Computed values

BeO [P63mc], wurtzite structure, in shear on (0001) along [1-100], other stresses relaxed
functional: r²SCAN
separation of the beryllium–oxygen neighbours most extended by the load when sheared to 0% strain: 1.645 Å
separation of the beryllium–oxygen neighbours most extended by the load when sheared to 1.4% strain: 1.650 Å
separation of the beryllium–oxygen neighbours most extended by the load when sheared to 3.5% strain: 1.658 Å
separation of the beryllium–oxygen neighbours most extended by the load when sheared to 7% strain: 1.672 Å
separation of the beryllium–oxygen neighbours most extended by the load when sheared to 10.5% strain: 1.688 Å
separation of the beryllium–oxygen neighbours most extended by the load when sheared to 14% strain: 1.706 Å